Compound & Symmetry & System & Functional & Isotropic part of the surface stress tensor (positive for tension) [N/m] \\
\hline
(100) Pt₅InSi surface & P4/mmm, #123 & half a plane of Pt₂In termination above Pt₃Si & r2SCAN meta-GGA & 1.9 \\
(001) Zr₂Ti₂N₃ surface & C2/m, #12 & Ti termination above N & r2SCAN meta-GGA & 1.9 \\